Calculated properties

a-SiO2 after densification, one H2 molecule, at one cell's bottleneck, in a ring of 10 Si and 10 O atoms, centred 2.13 Å from the nearest atom of the undisturbed glass, closest contact H to O 2.19 Å, at the transition state by r2SCAN+rVV10 (remark: the glass is a bond-switching model) → net Bader charge on the molecule 0.00 e, intramolecular bond distance 0.738 Å, maximum host-atom displacement 0.25 Å, glass strain energy 0.15 eV